Simulation summary

amorphous InGaZnO4 (cooled at 270 K/ps), metal atom (of those within 4 Å) whose 1s level changes most at an O vacancy (charge +2); LAK ΔSCF on r²SCAN geometries (remark: not checked against measurements; a learned potential made the glass; without the cell's charged background, about 0.2 eV higher per unit of positive charge; most sites include a lasting rearrangement of the glass); ΔE$_{B}$(Ga 2p) relative to the Ga average in the defect-free film (mean of 8 sites where the atom is Ga) 0.73 eV; lowest shift in Ga 2p core-electron binding energy (ΔCEBE) among 8 gallium sites, measured from the gallium mean in the defect-free film 0.33 eV; Ga 2p core-level binding energy shift relative to the Ga average in the defect-free film (maximum over 8 sites where the atom is Ga) 1.36 eV; ΔE$_{B}$(Zn 2p) relative to the Zn average in the defect-free film (mean of 11 sites where the atom is Zn) 0.49 eV; lowest shift in Zn 2p core-electron binding energy (ΔCEBE) among 11 zinc sites, measured from the zinc mean in the defect-free film -0.37 eV; Zn 2p core-level binding energy shift relative to the Zn average in the defect-free film (maximum over 11 sites where the atom is Zn) 0.90 eV